Calculated properties

a free-standing (011) film of 8 cation layers cut from polar orthorhombic (Pca21) Hf0.5Zr0.5O2, polar axis c, Hf and Zr in alternate planes, with 3 × (O added as a peroxide) on each face per 37 Å² cell by r²SCAN+rVV10 (remark: not checked against measurements) => mean bond length of peroxide O bound to 3 cations (at the polarization's positive face) 2.22 Å, mean Bader charge of peroxide O bound to 3 cations (at the polarization's positive face) -0.78 e